Calculated properties

At the PET-OMat-S (machine-learned potential) level, Ni1 Si2 Zr1 [Pmm2, orthorhombic] shows an average volume per atom of 15.2 Å³ per atom.